First-principles data

a parallel bilayer of WSi2N4 sliding from AbBcBbA BcCaCcB to AbBcBbA CaAbAaC stacking (at -2% biaxial strain, sites lettered from the bottom, anions in capitals) was studied in LDA (remark: the same calculation in r2SCAN+rVV10 missed its lab check), where its domain wall (DW) width (shear type, Frenkel-Kontorova estimate) equals 8.86 nm. Within r²SCAN+rVV10, an antiparallel CdI2-type CaCl2 bilayer sliding from AbC AcB to AbC BaC stacking (site order: bottom to top, uppercase = anion) (remark: this method missed its lab check) is found to have a domain wall (DW) width (shear type, Frenkel-Kontorova estimate) of 2.87 nm.